Simulation summary

We ran r2SCAN on Sr2NpO4 (space group Pbam, no. 55) and found that its effective density of valence states at 300 K is 4.2e+20 per cm³, its distance to the next valence band of its spin is 0.00 eV and its distance to the valence top of the other spin is 2.38 eV.